According to r2SCAN+rVV10, Ba2InTaO6 (Fm-3m) has a net moment of 0.00 μB per atom.